Calculated properties

Crystal, Symmetry, Method, Remark, Result
Sc2Ti2CBi2, I4/mmm, DFT (r2SCAN), -, "electrons per atom (filled shells, Bi 6s) 1.7; band centre from the Fermi level (filled shells, Bi 6s) -11.85 eV; electrons per atom (filled shells, Bi 6p) 3.9; band centre from the Fermi level (filled shells, Bi 6p) -3.46 eV"
rhombohedral Sc4Ru2ZnGa, "R-3m, No. 166", DFT (r2SCAN), "metallic, and in good metals electrons carry most of the heat", bulk over shear modulus 2.60; longitudinal sound speed 5.40 km/s; transverse sound speed 2.72 km/s; mean sound speed 3.05 km/s; Debye temperature 351 K; minimum lattice thermal conductivity 0.90 W/(m K)
orthorhombic BaYAgSeS2, "Cmcm, No. 63", hybrid DFT (HSE06), -, theoretical band gap 2.33 eV
tetragonal MnCo3Pt12, "P4/mmm, No. 123", DFT (r2SCAN), -, energy of formation -0.23 eV/atom